* HfZrO4 (P21), interstitial Mg, an ordered alloy: r2SCAN with HSE06 band edges + a polaron self-interaction correction (remark: a lower state may be missing; a charge may not be stable; such peaks were too low in GaN) luminescence band maximum for radiative capture of a hole by the defect with charge +1 3.50 eV
* 2H-MoSe₂, H at an interstitial site: r2SCAN+rVV10 with HSE06 band edges (remark: a charge may not be stable; not checked against measurements) (1-/0) defect level above the top of the valence band 1.33 eV, (1-/0) defect level below the bottom of the conduction band 0.06 eV
* elementary step *SiN → *N + *Si on Ir(211): rev-vdW-DF2 (remark: not checked against measurements) energy of reaction with all species adsorbed separately -0.59 eV
* otherwise H-terminated Si(110), band of the bend of GeH bonded to two Ge and two Si (2 modes per cell) at the reacting site after the step GeH3* → GeH* + H2(g) (at two bonded surface atoms (Ge-GeH3 and Ge-H)), A_cell = 1.3 nm²: DFT-PBEsol (remark: the product may have lower forms) intensity-weighted mean harmonic frequency 537 1/cm
* a Ga dangling bond (backed by two As and one O) near the interface of Al2O3 on cation-terminated In0.5Ga0.5As(001), 0.5 Å into the In0.5Ga0.5As from interface 2, the lower cation-terminated (001) face of In0.5Ga0.5As against Al2O3, total charge 0, reaction: Ga• + HCl → Ga-Cl + H: LC-ωPBE (remark: one path at one site in one model; the dangling bond's spin starts on another atom; the released atom ends up bonded, not free; not checked against measurements) Ea (forward) 0.17 eV
* Ta(CH3O)5 adsorbed on Al-terminated Al3Ta(110) precovered with 7.5 CH3 per nm², 1.86 nm² cell: RPBE//rev-vdW-DF2 (remark: a rough estimate, and no saddle; the path's top lies elsewhere) E_barrier for adlayer penetration, from the gas phase 3.60 eV
* aqueous-phase Si–N bond scission via acidic hydrolysis with H₃O⁺ at the Si(NH₂)₂-NH site of a Si(NH₂)₂NH(SiH₂NH) ring cluster representing silicon nitride, associative pathway, 3 additional explicit waters, etchant concentration 1 mol/L: DLPNO-CCSD(T)/CBS//B3LYP-D4 plus ωB97M-V/SMD solvation (remark: this method missed its lab check) ΔG_IM4 relative to the sum of the isolated reactants (adduct, T = 25 °C) -98.9 kJ/mol, G_rel of the 5th TS (Si-N bond scission, T = 25 °C, referenced to separated reactants) -92.2 kJ/mol, G(product complex) − G(separated reactants) at 25 °C -170.1 kJ/mol
* isolated neutral H–Ag atom pair, classical trajectories on the repulsive branch of the lowest potential curve found, Ag impinging on stationary H, laboratory impact energy: scalar-relativistic r2SCAN (remark: not checked against measurements) cross-section for nuclear stopping at an energy of 10801 eV 203 eV Å², cross-section for nuclear stopping at an energy of 32404 eV 304 eV Å², cross-section for nuclear stopping at an energy of 108012 eV 372 eV Å², cross-section for nuclear stopping at an energy of 324036 eV 357 eV Å²
* isolated Rh adatom at an Sn-alloyed B-type step edge on Rh(111) (Sn in alternate edge sites): transition-state theory on PBEsol (remark: the same calculation in r2SCAN+rVV10 missed its lab check on barriers; the adatom is metastable, as it's lower once it enters or rearranges the surface; the added element's arrangement is assumed) hopping rate per path for step descent at 25 °C 0.013 s⁻¹, hopping rate per path for step descent at 100 °C 8.7 s⁻¹, hopping rate per path for step descent at 250 °C 14000 s⁻¹, hopping rate per path for step descent at 400 °C 880000 s⁻¹
* 2H-MoSe₂ (P63/mmc) with a substitutional As_Se density of 5.0×10²⁰ cm⁻³ (1.56% of the Se sublattice), bulk layered material, ordered neutral dopants, lattice constants fixed at pristine r2SCAN+rVV10 values, SOC neglected: TASK on r2SCAN+rVV10 geometries (remark: not checked against measurements; the sampled k-points may miss some valleys) EV − EF 0.218 eV, Fermi level position below the conduction band minimum 1.395 eV
* ZnGaInO₄ (P2/m), Mg at the Zn position, ordered cations, ground-state configuration in each charge state: DFT-r2SCAN (remark: not checked against measurements) lowest principal elastic dipole moment at charge 0 (positive sign: defect expands the lattice) -1.0 eV, intermediate principal elastic dipole component, charge 0 (sign convention: positive = expansive) -0.3 eV, maximum eigenvalue of the elastic dipole tensor Pij for q = 0 (positive = expansive) 0.1 eV
* InCl3 adsorbed on Si0.5Ge0.5(100)-(2×1), with one H on each dimer atom, coverage 0.82 per nm², intact: HSE06-D3//r2SCAN+rVV10 (remark: not checked against measurements; one random arrangement of the alloy; counts from the monomer, though the vapour can be largely dimers; at best metastable, as a reacted form is lower in r2SCAN+rVV10) E_ads (negative for stable adsorption) -0.99 eV
* alpha-Al₂O₃, F–H complex (F_O–Hᵢ), charge +1, spin 1/2, about C1 symmetry, nucleus: O with 4 Al at 1.86 to 2.00 Å and 1 H at 2.00 Å, 2.0 Å from the atom with the most spin: DFT-HSE06 (remark: this charge is never the stable one) ¹⁷O Fermi contact term -48.3 MHz, electron–nuclear dipolar coupling constant T for ¹⁷O (A∥ = A_iso + 2T) -12.2 MHz, ¹⁷O nuclear quadrupole coupling e²Qq/h 2.24 MHz, electric field gradient asymmetry parameter 0.49, net spin within the atom's Voronoi cell 0.067 electrons, s contribution to the site's PAW-sphere spin magnetisation 0.006 electrons
* gaseous Te(NMe2): PBE0-D3(BJ) Te-N internuclear separation (center-ligand) 1.976 angstrom, intrinsic atomic orbital (IAO) charge of the central Te atom 0.09 e, net atomic charge of the central tellurium atom by Bader partitioning 0.30 e
* interstitial O in amorphous In-Ga oxide (In:Ga = 2:1), charge 0, as a peroxide ion, with O bonded to In at 2.12 Å, In at 2.19 Å, and O bonded to In at 2.22 Å, In at 2.25 Å, In at 2.35 Å: DFT-r2SCAN (remark: a learned potential made the glass) O–O bond distance 1.466 angstrom, maximum harmonic wavenumber ν̃_max of the defect atoms, host held fixed 933 1/cm, avg. Bader charge per atom of that O -0.70 e
* Ga-doped anatase TiO₂ with 1 Ga on the Ti sublattice and 1 H at interstitial sites per 16 f.u., lowest-energy configuration found, zero stress, space group P1, axes of the ideal anatase cell with a ≤ b: r2SCAN+rVV10 (remark: not checked against measurements) lattice parameter a 3.774 angstrom, length of lattice vector b 3.780 angstrom, lattice constant c 9.546 angstrom, V_cell/Z 34.04 Å³, largest deviation of α, β or γ from 90° 0.1 °
* amorphous Si₃N₄ surface with 4.3 NH₂ nm⁻² and 4.3 NH nm⁻², inhibitor layer of chlorotrimethylsilane (bound by SiMe3Cl + H* → SiC3H9* + HCl), slab cell with a surface area of 1.16 nm²: ωB97M-V//r2SCAN+rVV10 (remark: r2SCAN+rVV10 missed its lab check on layers' densities and losses; one patch of a glass that a learned potential made; the slab has a lower form; this layer may not form) ΔE per molecule added, θ = 0 → 0.9 nm⁻² 0.04 eV, ΔE per molecule added, θ = 0.9 → 1.7 nm⁻² 0.06 eV
* pristine NiAl(110), C atom (bonded to 3 H and Al) of intact adsorbed AlMeCl2, surface concentration Γ = 1.08 nm⁻²: r2SCAN+rVV10 C–H bond length 1.09 angstrom, C–Al bond length 1.94 angstrom, vertical position with respect to the top non-H surface atom prior to adsorption 3.5 angstrom
* monoclinic HfO₂, Zr–H complex (Zr_Hf–Hᵢ), q = -1: DFT-r2SCAN net atomic charge from Bader analysis for one O atom 3.9 Å from the center of the defect -1.35 e, net atomic charge from Bader analysis for one Hf atom 4.9 Å from the center of the defect 2.64 e
* a 2-atom W cluster on monolayer WSe2, lowest heaped or upright form: r2SCAN+rVV10 shortest W-W internuclear distance in the cluster 2.18 angstrom, distance to the nearest surface Se atom 2.59 angstrom, Q_Bader of the cluster 0.37 e, Hirshfeld net spin population N↑ − N↓ of the cluster 0.8 μ_B, cluster–support adhesion energy, E_adh (gas-phase cluster fixed in the adsorbed geometry as reference, positive for binding) 1.61 eV
* surface step Co(CH₃)Cl* + H* → CoCl* + CH₄* on the Al/Co-terminated (110) face of CoAl: harmonic transition-state theory on optB88-vdW//rev-vdW-DF2 (remark: the same calculation in rev-vdW-DF2 missed its lab check on barriers; the saddle is only one stage's, and another may be higher; DFT didn't follow the whole path) log10 of the forward rate constant in s⁻¹ at 200 °C, per site at unit coverages 7.4, log10 of the forward rate constant in s⁻¹ at 300 °C, per site at unit coverages 8.6, log10 of the forward rate constant in s⁻¹ at 400 °C, per site at unit coverages 9.4
* amorphous InZnO_x (In/Zn = 1/1), In atom (with a share of the trapped electrons; neighbours O at 2.22, 2.33 and 2.38 Å; nearest metal Zn at 3.20 Å; 1.74 Å from the defect) at an O vacancy (charge 0; the missing O was bonded to 2 In and 1 Zn; nearest metals In at 1.7 Å, Zn at 2.0 Å, In at 2.2 Å, In at 3.1 Å and Zn at 3.8 Å): DFT-r2SCAN (remark: such values missed their lab check, which had only other elements; a learned potential made the glass) QCC C_Q for In-115 -247 MHz, quadrupolar asymmetry parameter ηQ 0.63
* zinc-blende InP, F at an interstitial site, q = -1: DFT-r2SCAN d_F–In (4 nearest In) 2.41 angstrom, harmonic fluorine–indium stretch constant for the 4 closest indium atoms 0.5 eV/Å², d_F–P (6 nearest P) 3.06 angstrom, harmonic fluorine–phosphorus stretch constant for the 6 closest phosphorus atoms 1.4 eV/Å²
* reaction Ni(iPr-dad)2* → Ni(CH3CH(CH2)NCHCHNCH(CH3)CH3)(iPr-dad)* + H* on Ni-terminated δ-Ni2Si(100) (axes b < a < c), iPr-dad: 1,4-diisopropyl-1,4-diazabutadiene: RPBE//rev-vdW-DF2 (remark: the barrier may be too low, as DFT didn't follow the whole path; the reactant is unbound in this method, so this means little) intrinsic activation energy of the surface step, from the adsorbed reactant 0.89 eV